compound, symmetry, system, theory, result
Ag2Sb2SeS5, Cm, -, PET-OMat-S (machine-learned potential), polycrystalline shear wave velocity 1.523 km s⁻¹; Debye temperature from elastic constants 172.9 K
Ru4TaTi3, P4/mmm, "(110) slab, thickness t = 8.7 Å", r2SCAN meta-GGA, calculated energy gap 0.0 eV